Calculated properties

| crystal | case | theory | remark | result |
|---|---|---|---|---|
| surface step HCOOH* + O* → HCOO* + OH* on an Ru(0001) slab carrying 11.8 preadsorbed O atoms per nm² | 1.02 nm² cell | rev-vdW-DF2 | not checked against measurements | reaction energy relative to isolated adsorbed species, without coadsorbate interactions -0.11 eV |
| the reaction BCl* + H* → HCl* + B* on Mo(321) | - | r²SCAN+rVV10//rev-vdW-DF2 | not checked against measurements | reaction energy relative to isolated adsorbed species, without coadsorbate interactions 2.12 eV |
| amorphous SiO₂ with 4.1 OH/nm² | reaction O-H* + Ru(EtCp)2 → O-Ru(EtCp)* + EtCpH (Ru(EtCp)2 = bis(ethylcyclopentadienyl)ruthenium) at a full inhibitor layer of methanesulfonic acid (bound by MeSO3H + OH* → CH3SO3* + H2O; 3.4 per nm²), 1.45 nm² cell | r²SCAN+rVV10 | not checked against measurements; one patch of a glass that a learned potential made; the slab has a lower form | net reaction energy with reactants and products at infinite separation 1.71 eV |